DFT results

DFT-r2SCAN gives AlCa2F7 (space group No. 62) a K0 of 78 GPa.
DFT-r2SCAN gives Ta3ZrScC5 (space group No. 107) a K0 of 272 GPa.
DFT-r2SCAN predicts that a (11-1) slab of monoclinic hafnia (space group No. 14) has a surface energy σ of 1.26 J/m^2.
r²SCAN+rVV10 predicts that In2SiSe5 (space group No. 20) has a computed minimum direct band gap of 1.55 eV.
DFT-r2SCAN predicts that Al5Fe6Nb (space group No. 10) has a shear modulus of 77 GPa and a Young's modulus of 192 GPa.
r²SCAN+U predicts that FeRhO3 (space group P63/mmc) has a stabilization energy of the most stable spin configuration found, collinear or not, relative to the trial's own configuration of 19.7 meV per magnetic atom, an energy gain of noncollinear order at fixed geometry of 22.5 meV per magnetic atom, a ∠(Si, Sj) for the closest spins that are neither parallel nor antiparallel of 120 °, an energy lowering from the most stable collinear to a non-collinear spin structure of 19.7 meV per magnetic atom, a stabilisation energy of non-coplanar magnetic order with respect to the lowest-energy planar or collinear order of 0.0 meV per magnetic atom and a stabilisation of the most favourable collinear or non-collinear magnetic structure with respect to FM of 282 meV per magnetic atom.
DFT-r2SCAN gives GaSi5 (space group No. 164) a crystal density of 2.90 g/cm³, an E_hull (compound itself excluded from the hull) of 26 meV atom⁻¹ and a density of states at the Fermi energy of 0.06 per eV per atom.
r²SCAN+U predicts that Cu4VO4 (space group P-1) has a crystal density of 6.28 g/cm³ and an E_hull (compound itself excluded from the hull) of 65 meV atom⁻¹.
DFT-r2SCAN predicts that YMn4C4 (space group I4/m) has a net magnetization of 0.16 μ_B/atom.
DFT-HSE06 gives MnTi2O6 (space group P42/mnm) an enthalpy of formation of -2.65 eV atom⁻¹.
r²SCAN+rVV10 predicts that Sn2SbO6 (space group No. 136) has an atomic volume of 12.5 A^3/atom.
r²SCAN+DMFT at 600 K with a fixed double counting gives RhCo2 (space group No. 227) a magnetic-ion share of the DMFT DOS at the gap edge where that share is smaller (0 if gapless or if a wide band sets the gap) of 0.00 %.